crystal & space group & case & method & remark & result \\
\hline
diamond cubic silicon & Fd-3m, No. 227 & tellurium–vacancy pair (Te$_{\mathrm{Si}}$–V$_{\mathrm{Si}}$), charge +1, spin 1/2, about Cs symmetry, nucleus: Si with 3 Si at 2.35 to 2.48 Å, 3.7 Å from the atom with the most spin, mean of 2 alike & r2SCAN on HSE06 geometries & - & integrated spin magnetization in the atom's Voronoi volume 0.025 electrons \\
unsupported (011) nanosheet comprising 12 cationic layers of orthorhombic Pca21-ZrO$_{2}$ & - & polar axis c, with 1 × (F⁻ added on the positive face and O replaced by F on the negative face) per 38 Å² cell & r2SCAN+rVV10 & not checked against measurements; the k-mesh can miss a band edge & electron affinity from the bulk CBM at the positive polar surface 4.16 eV; electron affinity of the P− face measured from the bulk E$_{C}$ 2.08 eV \\
Mo(110) slab with a p(2×1) array of O adatoms in threefold-coordinated hollows (½ monolayer) & - & surface O atom (bonded to 3 Mo, and to Si of the adsorbate; 0.3 Å above the adsorbate-free surface's top heavy atom) beside reacted SiHCl3 (split into Cl2HSi (on O) and Cl (on Mo)), coverage 0.89 per nm² & PBEsol ΔSCF on r2SCAN+rVV10 geometries & its lab check passed, but had no case like this; other products may be lower & E$_{B}$(O 1s) (E$_{F}$ = 0, calibrated to one experimental line) 532.05 eV \\
pair of neutral Se and Lu atoms in vacuum & - & lowest electronic state found, classical scattering by the repulsive part of the potential, by centre-of-mass energy & scalar-relativistic LDA & not checked against measurements & transport cross-section σ$_{tr}$ at E = 100 eV 4.69 Å²; transport cross-section σ$_{tr}$ at E = 300 eV 3.00 Å²; transport cross-section σ$_{tr}$ at E = 1000 eV 1.69 Å²; transport cross-section σ$_{tr}$ at E = 3000 eV 0.949 Å² \\
CH$_{3}$NC(a) → CH$_{2}$NC(a) + H(a) on the Ir(111) facet & - & - & rev-vdW-DF2 & - & C-H bond length in the transition state (breaking bond) 1.76 Å; absolute value of the transition-state imaginary frequency, frozen slab 493 cm-1; net charge on the adsorbate at the saddle point (Bader partitioning) -0.37 e; zero-point energy contribution to the forward activation barrier -0.17 eV \\
4H-silicon carbide & P6$_{3}$mc, No. 186 & substitutional chromium impurity at the silicon site, 4H polytype, charge -1, spin 3/2, on the quasi-cubic site of Si, about Cs symmetry, nucleus: Si with 4 C at 1.86 to 1.91 Å, 3.13 Å from the atom with the most spin & PBEsol on HSE06 geometries & - & integrated spin magnetization in the atom's Voronoi volume 0.028 electrons \\
wurtzite Ga0.75Sc0.25N with La on 8.33% of the cation sites & - & stress-free, one quasi-random Ga32Sc12La4N48 cell & DFT-PBEsol & the same calculation in r2SCAN+rVV10 missed its lab check & high-frequency relative permittivity ε$_{∞}$ perpendicular to c 6.62; ε∞ (E ∥ c) 6.75 \\
gas-phase dissociative electron attachment e⁻ + GeMe2(OH)2 → GeMe2(OH) + OH⁻ & - & - & PBE0-D3(BJ)//ωB97X-D3(BJ) & not checked against measurements & thermodynamic energy threshold E$_{thr}$ at 0 K 2.87 eV \\
non-crystalline In-Ga oxide of metal composition In:Ga = 3:1 & - & interstitial H (charge -1) & DFT (r2SCAN) & not checked against measurements; a learned potential made the glass; without the cell's charged background, about 0.2 eV higher per unit of positive charge; with the core hole its sign may differ; some sites aren't minima in HSE06; some sites include a lasting rearrangement of the glass; most sites probably have a lower form & initial-state O 1s ⟨E$_{B}$(with defect) − E$_{B}$(without defect)⟩ over the same O atoms within 4 Å of the defect (average of 16 sites) -0.11 eV; initial-state O 1s binding energy shift (averaged over O atoms within 4 Å of the defect, relative to the same atoms in the defect-free structure, minimum of 16 sites) -0.23 eV; initial-state ΔE$_{B}$(O 1s) (mean for the defect's O neighbors within 4 Å, referenced to the same atoms in the defect-free cell, highest of 16 sites) 0.07 eV \\
gas-phase formation of Ti(CH$_{3}$O)F$_{3}$ and HF from TiF$_{4}$ and CH$_{3}$OH by protonolysis & - & - & PW6B95-D3(BJ)//ωB97X-D3(BJ) & the same calculation in ωB97M-V missed its lab check on activation energies & singlet TS enthalpy relative to isolated reactants (T = 298 K) 19.1 kJ/mol \\
nitrogen substituting for oxygen in amorphous gallium zinc oxide with Ga:Zn = 1:1 & - & at an O site originally bonded to Ga at 1.88 Å, Ga at 1.88 Å, Ga at 1.97 Å & DFT (r2SCAN) & a learned potential made the glass; not checked against measurements, and a related check on crystals missed; the RPA puts such levels lower in energy; one site in one model & (+/-) defect level below the bottom of the conduction band 1.32 eV \\
gas-phase reaction Ti(MeCp)Et3 → Ti(MeCp)HEt2 + C2H4 & - & - & transition-state theory on r2SCAN-D4//PBE0-D3(BJ) & not checked against measurements & log10 of the first-order rate coefficient at the high-pressure limit, in s⁻¹, at 200 °C -2.8; log10 of the first-order rate coefficient at the high-pressure limit, in s⁻¹, at 300 °C -0.1; log10 of the first-order rate coefficient at the high-pressure limit, in s⁻¹, at 400 °C 1.9 \\
aqueous cleavage of the Si-O bond of SiF2-O in the ring SiF2O(SiH2O)4 (a cluster model of SiO2) by HF2⁻ & - & 3 further explicit waters, etchant at 1 mol/L, associative path & r2SCAN-D4/SMD//B3LYP-D4 & this method missed its lab check; the change with temperature is unreliable & log10 of the Eyring rate constant per bond (s⁻¹) at 80 °C and 1 M etchant 7.9 \\
bare ruthenium(0001) & - & reaction HfCpCl3 → Hf(C5H5)Cl2* + Cl* (HfCpCl3 = trichloro(cyclopentadienyl)hafnium) at a full inhibitor layer of (dimethylamino)trimethylsilane (bound by SiMe3(NMe2) → SiC5H14N* + ½ H2; 1.9 per nm²), less one molecule per cell,, 1.57 nm² cell & r2SCAN+rVV10 & not checked against measurements & reaction energy from the separated reactants to the adsorbed products -2.87 eV \\
N interstitial impurity inside a free-standing octahedral (1T) SnSe$_{2}$ monolayer & - & - & r2SCAN+rVV10 with spin–orbit coupling & the same atoms are lower as another defect; such values missed their lab check & (2+/+) defect level above the top of the valence band -0.44 eV; (2+/+) defect level below the bottom of the conduction band 1.52 eV; Fermi-level position of the +2/+1 charge-state transition, with the vacuum level as zero -6.74 eV; (+/0) defect level above the top of the valence band -0.02 eV; (+/0) defect level below the bottom of the conduction band 1.10 eV; Fermi-level position of the +1/0 charge-state transition, with the vacuum level as zero -6.32 eV \\
Mo_4/1T-HfS$_{2}$ (monolayer) & - & - & r2SCAN+rVV10 & this method missed its lab check; reactions weren't searched for, so a lower one may exist & energy of the configuration with broken surface bonds relative to the lowest-energy intact one -0.43 eV \\
the aqueous cleavage of the Ge-H bond of Ge(OH)3-H by HF & - & 3 further explicit waters, etchant at 1 mol/L, an alternative to the lowest path found, associative path & DLPNO-CCSD(T)/CBS//B3LYP-D4 plus ωB97M-V/SMD solvation & this method missed its lab check; ωB97M-V's barriers for Ge and SiGe are far above those from measured etch rates & Gibbs free energy barrier at 25 °C (largest rise from the reactants or any preceding minimum) 143.1 kJ/mol \\
reduced-density amorphous InGaZnO$_{4}$ (ρ = 5.24 g cm⁻³) & - & O atom (bonded to 1 In, 1 Ga and 1 Zn; 3.74 Å from the defect) (the lower in coupling of 2 such) at an O vacancy holding one H (charge +1; as H on metal; the missing O was bonded to 1 Ga and 2 Zn; nearest metals Ga at 1.9 Å, Zn at 2.1 Å, Zn at 2.2 Å, Zn at 3.0 Å and Ga at 3.0 Å) & HSE06 on r2SCAN geometries & such values missed their lab check; a learned potential made the glass; includes a lasting rearrangement of the glass & oxygen-17 quadrupolar coupling C_Q 4.25 MHz \\
OH-terminated amorphous HfO$_{2}$ (6.7 OH nm⁻²) & - & reaction O-H* + Hf(MeCp)2Me(OMe) → O-Hf(MeCp)2Me* + MeOH (Hf(MeCp)2Me(OMe) = methoxo(methyl)bis(methylcyclopentadienyl)hafnium) at a full inhibitor layer of bis(dimethylamino)dimethylsilane (bound by SiMe2(NMe2)2 + H* → SiC4H12N* + C2H7N; 1.7 per nm²), 1.19 nm² cell & HSE06-D3(BJ)//r2SCAN+rVV10 & not checked against measurements; a surface atom is drawn up, over an unknown barrier; from a constrained structure, not a true saddle; one patch of a glass that a learned potential made & E$_{TS}$ relative to the separated reactants 1.09 eV; energy barrier with respect to the adsorbed state 1.93 eV; ΔE$_{TS}$, inhibited minus uninhibited surface, each at its best site 1.94 eV \\
gas-phase dissociative ionization e⁻ + Ga(NMe2)3 → Ga(NMe2)2⁺ + NMe2 + 2 e⁻ & - & - & B2GP-PLYP-D3(BJ)//ωB97X-D3(BJ) & not checked against measurements & thermodynamic energy threshold E$_{thr}$ at 0 K 9.35 eV \\
α-cristobalite SiO2(101) with 4.9 single silanols per nm² & - & etch step (*O)3Si(CF3) + HF(g) + H2O(g) → (*O)2SiF(CF3) + *OH + H2O(g) (HF breaking the Si-O back bond, with H2O as the proton's relay), 1.63 nm² cell & HSE06-D3(BJ)//r2SCAN+rVV10 with a ωB97M-V cluster correction & r2SCAN+rVV10 missed its lab check on barriers; a better way to the gas may need less; a lower path may exist; the saddle may be that of another motion & ΔE$_{overall}$ (maximum of later-state minus earlier-state energy, incl. desorption) 2.21 eV \\
bare NiSi(010), in the setting Pnma, whose b is the shortest axis & - & Cl atom (in Cl4Mo; bonded to Mo, and to Ni of the surface) of reacted MoCl5 (split into Cl4Mo (on Ni and Si) and Cl (on Si)), coverage 0.89 per nm² & r2SCAN on r2SCAN+rVV10 geometries & the thin slab distorts; the surface is metastable, as it has a lower form; other products may be lower & ground-state Bader charge of Cl -0.57 e; final-state Bader charge of Cl, including the core-hole charge -0.02 e; Bader electrons gained by the adsorbate upon core-hole creation (overestimates the charge transfer) 0.65 \\
hafnium nitride & Fm-3m, No. 225 & random distribution of C on the N sublattice, 5.8 per 100 lattice sites, or 12% of the N sites & r2SCAN on PBEsol geometries & - & approximate percentage of the projected density of states at E$_{F}$ on Hf atoms 83 %; approximate percentage of the projected density of states at E$_{F}$ on N atoms 15 %; approximate percentage of the projected density of states at E$_{F}$ on C atoms 2 % \\
trimolybdenum silicide & Pm-3n, No. 223 & - & PBEsol on rescaled r2SCAN geometries & not checked against measurements & bulk ballistic conductance per unit area along [001] at 300 K 0.810 ×10¹⁵ S/m² \\